DFT results

At the rev-vdW-DF2 level, the band of the symmetric C-H stretch of CH3 bonded to Si (3 modes per cell) at the reacting site after the step O-H* + SiMe3(NMe2) → O-SiMe3* + HNMe2 on α-quartz SiO₂(101̄0) surface with 7.6 vicinal silanols/nm² (1.3 nm² per periodic cell) (remark: not checked against measurements; the product may have lower forms) shows an IR band intensity per simulation cell (electric field along the surface normal) of 9.0 km/mol.
At the DFT-HSE06 level, Ba on Hf's site next to Sn on Hf's site in monoclinic HfO2 in P21/c (charge -1, spin 1/2, about C1 symmetry, nucleus: Hf with 7 O at 2.02 to 2.32 Å, 2.11 Å from the atom with the most spin) (remark: the isotropic part lacks core polarization) shows a principal component of A(¹⁷⁷Hf) with the smallest absolute value of -7.30 MHz, a hafnium-177 hyperfine interaction tensor eigenvalue with the middle absolute value of -9.73 MHz and a largest-magnitude principal value of the ¹⁷⁷Hf hyperfine tensor of -10.3 MHz.